We ran harmonic transition-state theory on r2SCAN+rVV10//rev-vdW-DF2 on the reaction Ti(CH3)2Cp2* + H* → Ti(CH3)2(Cp)* + CpH* on Si/Ti-terminated C54-TiSi2(131) (axes a < b < c) (remark: the same calculation in rev-vdW-DF2 missed its lab check on barriers; the path may rise further; only an estimate, as no saddle converged) and found that its log10 of the forward rate coefficient in s⁻¹ per surface site at 200 °C, for unit coverages of the reactants is 7.1, its log10 of the forward rate coefficient in s⁻¹ per surface site at 300 °C, for unit coverages of the reactants is 8.0, its log10 of the forward rate coefficient in s⁻¹ per surface site at 400 °C, for unit coverages of the reactants is 8.6 and its log10 of the backward rate constant in site⁻¹ s⁻¹ at 300 °C and unit coverages is -2.6.
When substitutional Hf on the Ni site in amorphous Ni$_{50}$Ta$_{50}$ (mean over sites) is calculated with PBEsol on r2SCAN geometries (remark: not checked against measurements; a learned potential made the glass; only 2 sites gave a value), the substitutional energy with respect to bulk hafnium and bulk nickel is 1.10 eV.
When the replacement of H$_2$O in [GeF$_2$(H$_2$O)] by F⁻ to form [GeF$_3$]⁻ in aqueous solution is calculated with ωB97M-V/SMD//B3LYP-D4 with 12 explicit outer waters (remark: this method missed its lab check; the method's mean absolute error on like measurements is 2.5 log units), the log10 of the stability constant at 25 °C is 3.3 and the ΔG° of reaction at 25 °C is -18.8 kJ/mol.
We ran harmonic transition-state theory on RPBE//rev-vdW-DF2 on the reaction AlH2(Cp)* → AlH2* + (Cp)* on Al-terminated D023-ZrAl3(110) and found that its log10 of the forward rate constant in s⁻¹ at 200 °C is 6.9, its log10 of the forward rate constant in s⁻¹ at 300 °C is 7.9, its log10 of the forward rate constant in s⁻¹ at 400 °C is 8.7, its log10 of the backward rate constant in site⁻¹ s⁻¹ at 300 °C and unit coverages is 10.0 and its common logarithm of the reaction probability per molecule striking the surface from the gas at 300 °C is 0.0.
When an ordered monolayer of the phosphonic acid C12H24F3O3P (R-PO(OH)2 → RPO3H* + ½ H2, R = 12,12,12-trifluorododecyl) on bare Ag(111) (4.63 molecules per nm², 1 per cell) is calculated with optB88-vdW on rev-vdW-DF2 geometries (remark: this kind of calculation missed its lab check; such changes were mostly too negative; noisy by about 0.05 eV), the Φ$_{coated}$ − Φ$_{uncoated}$ is 0.78 eV.
We ran HSE06 ΔSCF on r2SCAN geometries on an O–Sn defect pair (O$_{P}$–Sn$_{In}$) in zincblende indium phosphide (No. 216) (charge 0, atom: Sn with 3 P at 2.61 Å and 1 O at 3.09 Å, part of the defect) (remark: such values missed their lab check, which had only other elements; one k-point can split like atoms by about 0.3 eV) and found that its Sn 3d core-level binding energy shift relative to substitutional Sn on the In site in charge state +1 is -1.25 eV.
When an In atom (bonded to 6 O at 2.08 to 2.41 Å) (the higher in coupling of 2 such) in amorphous 2:3:1 indium-gallium-zinc oxide (defect-free, quenched sample 5) is calculated with HSE06 on r2SCAN geometries (remark: such values missed their lab check, which had only other elements; a learned potential made the glass), the ¹¹⁵In quadrupolar coupling constant C_Q is 406 MHz.
We ran transition-state theory on HSE06-D3(BJ)//r2SCAN+rVV10 on the ligand transfer F* + Al(CH3)3 → CH3* + AlF(CH3)2, which hands CH3 to a top Al atom (originally bonded to 3 O and 3 F; already with 1 CH3 in place of as many F) on fluorinated α-Al2O3(0001), with 15.3 F per nm² (1.37 nm² cell) (remark: r2SCAN+rVV10 missed its lab check on barriers; a surface atom is also pulled from its site; other bonds change too; the products lie above the transition state) and found that its log10 k$_{ads}$→TS (s⁻¹) at 150 °C, adsorbed state as reactant is -13.2, its log10 k$_{ads}$→TS (s⁻¹) at 250 °C, adsorbed state as reactant is -8.2 and its log10 k$_{ads}$→TS (s⁻¹) at 350 °C, adsorbed state as reactant is -4.9.
When the decomposition of C$_2$H$_6$* into C$_2$H$_5$* and H* over the Mo/Si-terminated (110) facet of MoSi$_2$ in its tetragonal phase is calculated with RPBE//rev-vdW-DF2 (remark: not checked against measurements), the reaction energy with each species adsorbed separately is 0.70 eV.
We ran r2SCAN+rVV10 on interstitial O (O$_{i}$) in Al$_4$Sb$_3$As (No. 215) (an ordered alloy) (remark: the spin is unsure; a lower state may be missing) and found that its number of unpaired spins in charge state +1 is 1, its number of unpaired spins in charge state 0 is 0.0, its number of unpaired spins in charge state -1 is 1, its number of unpaired spins in charge state -2 is 0.0, its O local moment for q = +1 (PAW sphere) is 0.02 μB and its O local moment for q = -1 (PAW sphere) is 0.01 μB.
When Zn diffusion along the symmetric tilt grain boundary of hcp Ru with boundary plane (10$\bar{1}$1) and tilt axis [1$\bar{2}$10] is calculated with DFT (r2SCAN) (remark: this method missed its lab check), the migration energy of the Zn–vacancy pair on Ru sites along [1$\bar{2}$10] is 1.87 eV and the migration energy of the Zn–vacancy pair on Ru sites along [10$\bar{1}$$\bar{2}$] is 2.54 eV.
When a surface O atom (bonded to Zn, and to Si of the adsorbate; accepting 2 H bonds from O; 0.1 Å above the adsorbate-free surface's top heavy atom) beside the adsorbed product of the step O-H* + SiH2(NEt2)2 → O-SiH2(NEt2)* + HNEt2 on hydroxylated wurtzite ZnO(10$\bar{1}$0) (OH_t 3.0 nm⁻², OH_br 3.0 nm⁻², H$_2$O 3.0 nm⁻²) (coverage 0.75 per nm²) is calculated with r2SCAN on r2SCAN+rVV10 geometries (remark: the product may have lower forms), the ground-state Bader charge of O is -1.50 e and the QTAIM charge of O in the presence of the core hole, including the hole's charge is -0.90 e.